1. YTe2S in Cmcm, start: r²SCAN: G0W0 from r²SCAN hot-hole lifetime at 2 eV (G0W0) 18.1 fs, hot-hole inelastic mean free path λh at 2 eV from one-shot GW 8.6 nm, electron IMFP at 5 eV (G0W0) 2.3 nm
2. CsNi2Te2 in I4/mmm, start: r²SCAN: G0W0 from r²SCAN hot-hole lifetime at 2 eV (G0W0) 1.4 fs, hot-hole inelastic mean free path λh at 2 eV from one-shot GW 0.1 nm, electron IMFP at 5 eV (G0W0) 1.2 nm
3. LuTe3 in Cmcm, start: r²SCAN: G0W0 from r²SCAN hot-hole lifetime at 2 eV (G0W0) 6.7 fs, hot-hole inelastic mean free path λh at 2 eV from one-shot GW 3.2 nm, electron IMFP at 5 eV (G0W0) 2.0 nm